First-principles data

[PET-MAD-S 1.6 (machine-learned potential)] BAl6Sb3As4 [C2/m, no. 12]: E_form = 0.1 eV/atom
[PET-MAD-S 1.6 (machine-learned potential)] Ti2IrRh3Sn2 [C222]: E_form = -0.7 eV/atom
[RPA@r2SCAN] Hf2Zr2O [P-3m1]: E_form = -1.0 eV/atom
[PBEsol] InGa4PAs4 [R3m]: E_form = -0.3 eV/atom
[SevenNet-0 (machine-learned potential)] HgAu2GeTe4 [I-42m, no. 121]: E_form = -0.2 eV/atom
[BLYP] Y2AuIn [P4/mmm] (remark: doubtful: it includes the strain energy of another functional's geometry): E_form = -0.7 eV/atom
[PBEsol] CuIrSiS4 [Imma]: E_form = -0.6 eV/atom
[r2SCAN] InGaNAs [P3m1]: E_form = -0.1 eV/atom
[r2SCAN+D3(BJ)] SrBa2Cl6 [P-62m, no. 189]: E_form = -3.0 eV/atom
[optB88-vdW] Ir3Ru3Ti3CdMg2 [Imm2, no. 44] (remark: doubtful: it includes the strain energy of another functional's geometry): E_form = -0.5 eV/atom
[r2SCAN] CuPdV3 [I4mm, no. 107]: E_form = -0.1 eV/atom
[PBEsol] Zn3Sn [R-3m]: E_form = 0.1 eV/atom
[SCAN] AlBa3O5 [I4/mcm, no. 140] (remark: doubtful: it includes the strain energy of another functional's geometry): E_form = -2.9 eV/atom
[SevenNet-l3i5 (machine-learned potential)] Mg3BAsO3 [P63/mmc]: E_form = -1.8 eV/atom
[r2SCAN+D3(BJ)] SnSSe [Pmn2_1, no. 31]: E_form = -0.5 eV/atom
[r2SCAN+SOC] AlAu2Pd2 [I4/mmm, no. 139]: E_form = -0.5 eV/atom
[HSE06] La2PtNiN [P4/mmm]: E_form = -1.0 eV/atom
[SCAN+rVV10] Bi2In2Te5 [P-3m1, no. 164]: E_form = -0.2 eV/atom
[r2SCAN] RbTe [Pbam, no. 55]: E_form = -1.0 eV/atom
[r2SCAN] LaCuOTe [P4/nmm]: E_form = -2.1 eV/atom
[PET-OMAD-S (machine-learned potential)] Ga2In4N3As3 [Pmm2]: E_form = 0.0 eV/atom
[HSE06] TiRu2Nb [Fm-3m, no. 225]: E_form = -0.7 eV/atom
[MACE-MPA-0 (machine-learned potential)] FeCu2I4 [I-42m, no. 121]: E_form = -0.3 eV/atom
[PBEsol] InAg2Cu2 [Cm, no. 8]: E_form = 0.0 eV/atom